CuBTeSe [Cc] was studied in PBE0, where its calculated lowest direct bandgap equals 2.603 eV. Within HSE06, InGa₂Al₂As₅ [I4̄m2, no. 119] is found to have a calculated lowest direct bandgap of 1.435 eV.